Computed values

Calculations on the (11-20) surface of In2Al3P3Sb2 in R3m (6.2 Å film) with HSE (remark: doubtful: it includes the strain energy of another functional's geometry) yield a surface energy per unit area of 0.59 J/m2.

With HSE, we obtain for hexagonal In₃ZrHf₃(0001) in P6₃/m, no. 176 (10.0-Å-thick slab) (remark: doubtful: it includes the strain energy of another functional's geometry) a surface energy per unit area of 1.34 J/m2.